DFT results

formula	space group	system	functional	remark	mean carrier speed at the Fermi energy [10⁵ m/s]
δ′-niobium mononitride	-	-	DFT (PBE)	doubtful	4.531
HfMoN$_2$	P$\bar{3}$m1	-3% (0001) biaxial strain	DFT (PBE)	doubtful	3.756
L12 ScGa$_3$	Pm$\bar{3}$m	-	DFT (LDA)	doubtful	6.873
TlGaBi$_2$	P4/mmm	+1.6% uniaxial deformation along [100], cell otherwise fixed	LAK	doubtful	6.220
HfOs	Pm$\bar{3}$m	-	DFT (PBEsol)	doubtful	6.962
WN	P63mc	-	vdW-DF-cx	doubtful	3.986
PtAu	P$\bar{6}$m2	-	DFT (PBEsol)	-	7.205
simple cubic elemental antimony	-	-	DFT (PBE)	-	15.94
ZrTiSi2	Cmmm	-	DFT (LDA)	doubtful	4.107
NiCu	Cmmm	under 3 GPa	WC	-	3.275
WCoPtNi	Pmmm	constrained to the FeCoPtNi lattice	optB88-vdW	doubtful	2.466
NaZn$_2$	P6/mmm	under 16 GPa	PW91	doubtful	10.04